Calculated properties

Q: What does r2SCAN+rVV10 give for the ligand transfer F* + B(CH3)3 → CH3* + BF(CH3)2, which hands CH3 to a top Ga atom (originally bonded to 3 F and 2 O) on fluorinated β-Ga2O3(010), with 11.6 F per nm² (1.37 nm² cell) (remark: the surface is metastable, as it has a lower form)?
A: The C-Ga distance of the newly formed bond in the product is 1.92 Å.